Calculations on Hf₃Nb₂Si₃ (space group No. 193) with r²SCAN yield a magnetic moment per atom of 0.00 μB per atom.

With r²SCAN, we obtain for SrO (space group No. 194) an elongation of the crystal's equilibrium form of 1, a degree of flatness of the equilibrium particle shape of 1.1, a relative area of the most exposed facet family in the Wulff construction of 39 %, a mean surface energy of the equilibrium morphology of 0.64 J m-2, a formation energy ΔE_f for a 5 nm crystallite of -2.777 eV/atom and a degree of sphericity of the equilibrium crystal habit of 0.86.

Calculations on the (110) surface of V2O5 (space group P42/m) with r2SCAN+U+rVV10 yield a surface energy per unit area of 0.32 J m-2.

Calculations on the (101) surface plane of SrSnSe₂ (space group No. 12) with r2SCAN+rVV10 yield a surface energy per unit area of 0.36 J m-2.

With r²SCAN, we obtain for FeNiAl₂ (space group No. 225) a compression modulus of 149 GPa.

With r²SCAN, we obtain for PaCuSi (space group No. 194) a mass density of 9.79 g/cm³, a ΔE vs. competing phases of -39 meV atom⁻¹, an atomisation energy per atom of 5.45 eV/atom and a total density of states (TDOS) at E_F of 0.42 per eV per atom.

Calculations on YAuO₂ (space group No. 166) with the study of doping limits (r2SCAN, against HSE06's band edges) yield a p-type doping limit above the VBM of -0.52 eV and an n-type doping limit below the conduction band minimum of 1.65 eV.

With r2SCAN+rVV10, we obtain for the (21̄1̄2) surface plane of InGeAsO₆ (space group No. 149) (remark: about 0.7 eV less on a face of like energy) a semilocal IP of 8.38 eV and a depth of the conduction band minimum below the vacuum level in semilocal DFT of 5.61 eV.

With r²SCAN, we obtain for CrSn₆Ge₆Te₁₃ (space group No. 1) a formation energy from the elements of -0.12 eV/atom.

Calculations on Li₇Ti₁₆N₂₄ (space group No. 47) with r²SCAN yield a formation energy from the elements of -1.57 eV/atom.

With r2SCAN+D4, we obtain for Mo4S35 (space group P-1) a formation energy from the elements of -0.27 eV/atom.

With r²SCAN, we obtain for Ac₄FeAl₃O₁₂ (space group No. 229) a shear modulus of elasticity of 125 GPa and a modulus of elasticity in tension of 309 GPa.